DFT (r2SCAN) predicts that Tl5Na2 [P4/mbm, #127] has a ΔHf of -0.05 eV/atom.